ScZrInGa (P4mm) | PBEsol | density of states within about 0.2 eV of the Fermi level 0.938 states/eV per atom | shear modulus (Hill average) 48.61 GPa | Young's modulus (Hill average) 124.2 GPa | elastic constant C11 144.6 GPa | elastic constant C12 56.63 GPa | elastic constant C13 73.41 GPa